DFT results

At the DFT-r2SCAN level, the Mn5Co6Al (1 0 0) surface in No. 65 shows a work function of 4.5 eV.
At the DFT-r2SCAN level, the Y5Ge6 (1 5 1) surface in No. 65 shows a work function of 3.7 eV.
According to DFT-r2SCAN, the Sc3Sb2Se (0 1 0) surface in No. 71 has a work function of 3.5 eV.
According to DFT-r2SCAN, the Nb3C2 (1 0 3) surface in No. 70 has a work function of 3.8 eV.
According to DFT-r2SCAN, the CeRh2Si (1 3 1) surface in No. 63 has a work function of 3.8 eV.
According to DFT-r2SCAN, the BaNi2P2 (1 0 5) surface in No. 139 (nonmagnetic calculation) has a work function of 2.8 eV.
At the DFT-r2SCAN level, the Ta2Ni3Si Laves phase (10-10) surface shows a work function of 4.5 eV.
According to DFT-r2SCAN, the CaAg2 (1 1 2) surface in No. 74 has a work function of 3.5 eV.